## MgO (magnesium oxide) (Fm-3m, #225), Fe_i, q = +3, S = 5/2, without phonon–carrier scattering, n_def = 1×10²⁰ cm⁻³
PBEsol (partly with r²SCAN force constants) + T-matrix and Boltzmann transport results
remark: the same calculation in r2SCAN missed its lab check on dopants that give free carriers; the defect's scattering is probably a little low; leaves out scattering by the defect's spin or reorientation
mean phonon-defect scattering rate from the force-constant change alone (2 THz): 360 ns⁻¹
mean phonon-defect scattering rate from the force-constant change alone (3 THz): 610 ns⁻¹
mean phonon-defect scattering rate from the force-constant change alone (4 THz): 610 ns⁻¹
mean phonon-defect scattering rate from the force-constant change alone (6 THz): 280 ns⁻¹
mean phonon-defect scattering rate from the force-constant change alone (8 THz): 260 ns⁻¹
mean phonon-defect scattering rate from the force-constant change alone (12 THz): 360 ns⁻¹

## GeS2 in non-crystalline form, reaction S-S + H2 → S-H + H-S of one molecule with one S-S bond, at one 2.05 Å bond picked for a low transition state and as typical, with the attacked S bonded to 1 S and 1 Ge, and the leaving S to 1 S and 1 Ge at an angle of 100° to the bond, at the transition state
r²SCAN+rVV10 results
remark: a learned potential made the glass; other bonds change too
imaginary wavenumber with the rest of the glass held still: 390 cm-1
distance from the attacked S to the leaving S: 3.40 Å
distance from the attacked S to the molecule's attacking H: 2.01 Å
distance from the molecule's attacking H to the transferred H: 0.86 Å
distance from the leaving S to the transferred H: 1.83 Å

## InAlP2, P-4m2 phase, with 1.56% of P replaced by S (3.4 × 10^20 cm^-3), ordered alloy, neutral dopants in a periodic supercell, undoped r2SCAN lattice parameters, without SOC
r2SCAN results
remark: not checked against measurements
dopant scattering potential for electrons (rms matrix element times cell volume, between states 1.11 Å⁻¹ apart and 0.14 eV from the band edge): 98 eV Å³

## hydrogen-covered germanium (111) surface, reaction GeH3SiH3(g) + H* → GeH3* + SiH4(g) (exchange with a surface group; the molecule's Ge atom gives one of its own H atoms to the leaving group, and takes the surface's) at a surface Ge atom, 1.25 nm² slab cell
r²SCAN+rVV10 results
zero-point correction to the activation barrier (from the adsorbed state): -0.07 eV
zero-point correction to the transition-state energy (relative to the separated reactants): -0.05 eV
zero-point correction to the adsorption energy before reaction: 0.02 eV
zero-point correction to the reaction energy (from the separated reactants to the separated products): -0.01 eV